Simulation summary

At the r2SCAN, against HSE06's band edges level, a H interstitial in ScAl$_{3}$C$_{3}$ (space group Pnma) shows a ΔE$_{form}$(H_i, q = +1, E$_{F}$ = E$_{VBM}$) for a H$_{2}$ gas reservoir of 0.46 eV.